First-principles data

Calculations on the (100) YNiGe2 surface (space group Cmcm, #63) (10.1 Å thick layer) with SOGGA yield a workfunction of 4.05 eV.
Calculations on Pd8Zn2P (space group P4/mmm, #123) with GAM yield a near-Fermi-level density of states (DOS, window half-width ≈ 0.4 eV) of 0.630 states/eV per atom.
With TASK, we obtain for RbMg4Sb3 (space group P4/mmm) a calculated widest band gap in the vicinity of the Fermi level of 1.778 eV and a calculated gap between the highest occupied and lowest unoccupied levels of 1.778 eV.
Calculations on a neutral Ga-on-Hf antisite in Sc2HfGa5 (space group I4mm) (64-atom cell) with r²SCAN+SOC yield a near-Fermi-level density of states (DOS, window half-width ≈ 0.4 eV) of 0.433 states/eV per atom.